{"compound": "amorphous SiO2 with 4.1 OH per 100 Å² of surface", "system": "reaction O-H* + Ru(EtCp)(dmpd) → O-Ru(EtCp)* + Hdmpd (Ru(EtCp)(dmpd) = (2,4-dimethylpentadienyl)(ethylcyclopentadienyl)ruthenium) at a full inhibitor layer of (dimethylamino)trimethylsilane (bound by SiMe3(NMe2) + H* → SiC3H9* + C2H7N; 2.8 per nm²), less one molecule per cell,, lateral cell area 1.45 nm², under 10 Pa of gas", "method": "transition-state theory on rev-vdW-DF2//r2SCAN+rVV10", "remark": "not checked against measurements; from a constrained structure, not a true saddle; one patch of a glass that a learned potential made; the slab has a lower form; the top may be a constrained point on the way into the layer; with estimated vibrations", "log10 of the net rate per site in s⁻¹, ignoring competing reactions (150 °C)": -17.0, "log10 of the net rate per site in s⁻¹, ignoring competing reactions (250 °C)": -14.1, "log10 of the net rate per site in s⁻¹, ignoring competing reactions (350 °C)": -12.2}
{"compound": "bare amorphous HfO2", "system": "HfCl4 adsorbed on a full inhibitor layer of aniline (bound by aniline → C6H6N* + H*; 1.7 per nm²), 1.19 nm² cell", "method": "r2SCAN+rVV10", "remark": "one patch of a glass that a learned potential made", "shortest distance from the molecule's Cl to the surface's Hf [Å]": 2.71, "shortest distance from the molecule's Hf to an inhibitor's N [Å]": 2.28, "shortest distance from the molecule's Hf to the surface's O [Å]": 2.12, "height of the precursor's Hf above the undisturbed layer's top heavy atom [Å]": -2.3, "net Bader charge of the adsorbed molecule [e]": -0.15}
{"compound": "pristine TiN(100)", "system": "reaction [C4H9S]* + ZnEt2 → Et* + [C4H9S]ZnEt (ZnEt2 = diethylzinc) at a full inhibitor layer of butanethiol (bound by BuSH → C4H9S* + ½ H2; 5.6 per nm²), 1.78 nm² surface unit cell", "method": "rev-vdW-DF2//r2SCAN+rVV10", "remark": "not checked against measurements; other bonds change too; the reference layer relaxed to a lower form", "reaction energy (from the separated reactants to the separated products) [eV]": 2.21}
{"compound": "bare W(110)", "system": "reaction Mo(PhEt)2 → C16H19Mo* + H* (by C-H scission; Mo(PhEt)2 = bis(ethylbenzene)molybdenum) at a full inhibitor layer of pyridine (bound by pyridine → C5H4N* + ½ H2; 4.7 per nm²), less one molecule per cell,, 1.48 nm² cell", "method": "r2SCAN+rVV10", "remark": "not checked against measurements; a higher saddle may lie on the way; a spectator ligand has slipped on or left its metal; a structure isn't fully relaxed; other bonds change too; the inhibitors move aside, over an unknown barrier", "transition-state energy (relative to the separated reactants) [eV]": -0.17, "shift of the transition-state energy by the inhibitor (inhibited less uninhibited surface, each at its best site) [eV]": 3.73}
{"compound": "bare Cu(111) slab", "system": "reaction Hf(MeCp)2Me2 → C14H19Hf* + H* (by C-H scission; Hf(MeCp)2Me2 = dimethylbis(methylcyclopentadienyl)hafnium) at a full inhibitor layer of butanethiol (bound by BuSH → C4H9S* + ½ H2; 6.1 per nm²), less one molecule per cell,, lateral cell area 1.48 nm², under 10 Pa of gas", "method": "transition-state theory on rev-vdW-DF2//r2SCAN+rVV10", "remark": "not checked against measurements; a product has no bond to the surface, and might desorb; an unconfirmed saddle; assumes that the H is carried off; with estimated vibrations", "log10 of the net rate per site in s⁻¹, ignoring competing reactions (150 °C)": -30.7, "log10 of the net rate per site in s⁻¹, ignoring competing reactions (250 °C)": -24.9, "log10 of the net rate per site in s⁻¹, ignoring competing reactions (350 °C)": -21.0}
{"compound": "bare Ru(0001) slab", "system": "bis(cyclopentadienyl)dimethylhafnium adsorbed on a full inhibitor layer of butanal (bound by butanal → C4H7O* + ½ H2; 3.8 per nm²), lateral cell area 1.57 nm², under 10 Pa of gas", "method": "transition-state theory on r2SCAN+rVV10", "remark": "not checked against measurements; with estimated vibrations", "log10 of the equilibrium fractional coverage by the intact molecule, ignoring reactions (250 °C)": -7.8}
{"compound": "Ge(100) (2×1) reconstructed surface with every dimer atom capped by one H", "system": "reaction Ge-H* + MoF6 → Ge-F* + MoHF5, lateral cell area 1.28 nm², under 10 Pa of gas", "method": "transition-state theory on HSE06-D3(BJ)//r2SCAN+rVV10", "remark": "not checked against measurements", "Arrhenius activation energy of desorption of the gaseous product (250 °C) [eV]": 0.66, "log10 of the rate constant of desorption of the gaseous product in s⁻¹ (250 °C)": 11.1}